DFT results

hydroxylated α-Al2O3(0001), with 15.3 bridging OH per nm², surface Al atom (bonded to 5 O, and to F of the adsorbate; 1.3 Å below the adsorbate-free surface's top heavy atom; one of 2 alike) beside reacted SnF4 (split into F3HOSn (with OH from the slab, on O) and F (on Al)), coverage 0.73 per nm² | PBEsol ΔSCF on r2SCAN+rVV10 geometries (remark: its lab check passed, but had no case like this; its calibration, in a metal, may not carry over; other products may be lower) | binding energy E_b of the aluminum 2p3/2 level with respect to the vacuum level of the surface without adsorbates (calibrated to one measured line): 77.70 eV